Simulation summary

Calculations on a neutral In vacancy (8-fold site) in Au4In2Sb (P21/m) (28-atom cell) with r²SCAN yield an average DOS within approximately ±0.4 eV of the Fermi level of 0.367 states/eV per atom.

With r²SCAN+SOC, we obtain for AuCu14Zn (Amm2) an average DOS within approximately ±0.4 eV of the Fermi level of 0.285 states/eV per atom.

Calculations on TiTaNbHfC<sub>4</sub> (P-1) with TM yield an average DOS within approximately ±0.4 eV of the Fermi level of 0.290 states/eV per atom.

With HSE, we obtain for a neutral Ni monovacancy (V<sub>Ni</sub>) in NiPd<sub>2</sub>Sc (P4/mmm) (32 atoms per supercell) (remark: doubtful: the cells may be in different spin or electronic states, so their differences needn't come from the stated change) an average DOS within approximately ±0.4 eV of the Fermi level of 0.329 states/eV per atom, a spin polarisation in the vicinity of the Fermi level of -21.17 %, a net spin magnetization integrated over the cell of 2.376 μ_B and a maximum site-projected spin moment of 0.948 μ_B.

With PBEsol+SOC, we obtain for CoRh<sub>4</sub> (C2/m) an average DOS within approximately ±0.4 eV of the Fermi level of 1.342 states/eV per atom, a maximum site-projected spin moment of 1.664 μ_B and a largest magnitude of the atomic orbital moment μ<sub>L</sub> of 0.075 μ_B.

Calculations on neutral Fe on the Co site (Fe<sub>Co</sub>) (next to 1 Co, 4 Fe and 7 Ni) in Ni<sub>5</sub>Co<sub>4</sub>Fe<sub>3</sub> (P2/m) (24 atoms per supercell) with GGA-PBEsol yield an average DOS within approximately ±0.4 eV of the Fermi level of 0.892 states/eV per atom, a spin polarisation in the vicinity of the Fermi level of -39.38 %, a net spin magnetization integrated over the cell of 35.61 μ_B and a maximum site-projected spin moment of 2.692 μ_B.

Calculations on Mn replacing Co (Mn<sub>Co</sub>) in Co<sub>2</sub>CaBP (I4mm) (1/10 substitution) with optB88-vdW yield an average DOS within approximately ±0.4 eV of the Fermi level of 0.486 states/eV per atom.

Calculations on Rh4SiP (R-3m) with HSE yield an average DOS within approximately ±0.4 eV of the Fermi level of 0.358 states/eV per atom.

With r²SCAN, we obtain for Al replacing Cu (Al<sub>Cu</sub>) in L12 Cu<sub>3</sub>Pt (1/24 substitution) an average DOS within approximately ±0.4 eV of the Fermi level of 0.331 states/eV per atom.

With r²SCAN+SOC, we obtain for Ge replacing Si (Ge<sub>Si</sub>) in Ru<sub>2</sub>LaSi<sub>2</sub>N (I4/mmm) (with 5.56% germanium) an average DOS within approximately ±0.4 eV of the Fermi level of 0.333 states/eV per atom.

With MS-B86bl, we obtain for Cd substituting for Ge in Hf4Co7Ge6 (Im-3m) (1 in 12) an average DOS within approximately ±0.4 eV of the Fermi level of 0.408 states/eV per atom.

With r²SCAN+rVV10, we obtain for P replacing Se (P<sub>Se</sub>) (site 1 of 5) in W<sub>3</sub>TaSe<sub>5</sub>Te<sub>3</sub> (P3m1) (1/15 substitution) an average DOS within approximately ±0.4 eV of the Fermi level of 0.312 states/eV per atom.